Calculated properties

compound; space group; case; functional; result
MgIr₄B₄; #137; 193Ir Mössbauer parameters; r2SCAN meta-GGA; "iridium quadrupole splitting Δ -1.26 mm/s; EFG tensor eigenvalue Vzz for Ir -7.13 ×10²¹ V/m²; quadrupole asymmetry parameter for iridium 0.97"
AuRhTe₄; #10; 197Au Mössbauer parameters; r²SCAN+rVV10; "gold quadrupole splitting Δ 2.83 mm/s; EFG tensor eigenvalue Vzz for Au 26.2 ×10²¹ V/m²; quadrupole asymmetry parameter for gold 0.30"
Sc4IrPd2; R-3m; 193Ir Mössbauer spectrum; r2SCAN meta-GGA; "iridium quadrupole splitting Δ 0.32 mm/s; EFG tensor eigenvalue Vzz for Ir 2.10 ×10²¹ V/m²; quadrupole asymmetry parameter for iridium 0.00"
Mg3RhAu2; P4/mmm; 197Au Mössbauer spectrum; r2SCAN meta-GGA; "gold quadrupole splitting Δ -0.69 mm/s; EFG tensor eigenvalue Vzz for Au -6.50 ×10²¹ V/m²; quadrupole asymmetry parameter for gold 0.00"
Y3AuO6; P-1; 197Au Mössbauer spectrum; r2SCAN meta-GGA; "gold quadrupole splitting Δ 1.37 mm/s; EFG tensor eigenvalue Vzz for Au 12.2 ×10²¹ V/m²; quadrupole asymmetry parameter for gold 0.56"
Cu₂AuGa; #59; 197Au Mössbauer parameters; r2SCAN meta-GGA; "gold quadrupole splitting Δ -1.14 mm/s; EFG tensor eigenvalue Vzz for Au -10.6 ×10²¹ V/m²; quadrupole asymmetry parameter for gold 0.32"
IrSe₂Br₁₂; #12; 193Ir Mössbauer parameters; r²SCAN+rVV10; "iridium quadrupole splitting Δ 4.49 mm/s; EFG tensor eigenvalue Vzz for Ir 25.5 ×10²¹ V/m²; quadrupole asymmetry parameter for iridium 0.96"
Pd6Cu5Au; Cmmm; 197Au Mössbauer spectrum; r2SCAN meta-GGA; "gold quadrupole splitting Δ -0.08 mm/s; EFG tensor eigenvalue Vzz for Au -0.72 ×10²¹ V/m²; quadrupole asymmetry parameter for gold 0.15"
ordered AuIn₀.₅Al₁.₅; #115; 197Au Mössbauer parameters; r2SCAN meta-GGA; "gold quadrupole splitting Δ 0.25 mm/s; EFG tensor eigenvalue Vzz for Au 2.05 ×10²¹ V/m²; quadrupole asymmetry parameter for gold 0.92"
Zr₃Ir₂Si₃; #63; 193Ir Mössbauer parameters; r2SCAN meta-GGA; "iridium quadrupole splitting Δ 1.14 mm/s; EFG tensor eigenvalue Vzz for Ir 6.44 ×10²¹ V/m²; quadrupole asymmetry parameter for iridium 0.97"
Mg₈Ag₂Au; #12; 197Au Mössbauer parameters; r2SCAN meta-GGA; "gold quadrupole splitting Δ 1.17 mm/s; EFG tensor eigenvalue Vzz for Au 10.0 ×10²¹ V/m²; quadrupole asymmetry parameter for gold 0.80"
YIrIn₂; #63; 193Ir Mössbauer parameters; r2SCAN meta-GGA; "iridium quadrupole splitting Δ -1.08 mm/s; EFG tensor eigenvalue Vzz for Ir -6.45 ×10²¹ V/m²; quadrupole asymmetry parameter for iridium 0.73"